First-principles data

Compound; Space group; System; Theory; Remark; γ_surf [J m⁻²]
TaAlN2(10-10) surface; P63mc; -; r2SCAN meta-GGA; -; 2.2
Al2BeO4(121) surface; Pnma; -; r2SCAN meta-GGA; -; 2.0
Cd7Mg23AgTlO32(110) surface; Cm; -; r2SCAN meta-GGA; -; 1.2
CuIrNi6(110) surface; Fm-3m; -; r2SCAN meta-GGA; -; 2.5
Ti2Ga2O7(100) surface; C2/c; -; r2SCAN meta-GGA; -; 0.8
Ta4CN3(10-14) surface; P63/mmc; -; r2SCAN meta-GGA; -; 3.0
ThTiO4; I41/a; (112) surface; r2SCAN meta-GGA; -; 1.2
PtRa2(0001) surface; P-3m1; -; r2SCAN+rVV10; -; 0.2
Co5BeGa4; P4/mmm; (103) surface; r2SCAN meta-GGA; -; 1.8
VTl3O4(21-30) surface; P63; -; r2SCAN+rVV10; -; 0.3
ZnCu4AgO8(110) surface; I-4m2; -; r2SCAN meta-GGA; -; 0.9
Al2SiSe(001) surface; Pna21; -; r2SCAN meta-GGA; may be polar; 0.7
Ca4GeTe2(103) surface; I-42d; -; r2SCAN+rVV10; may be polar; 0.7
Ir3Al3Bi4La2O18(10-10) surface; P-3; -; r2SCAN meta-GGA; -; 1.3
NbBiNa2O6(01-12) surface; R3; -; r2SCAN meta-GGA; may be polar; 0.9
Tl2Ir2O7; P3121; (0001) surface; r2SCAN meta-GGA; -; 1.1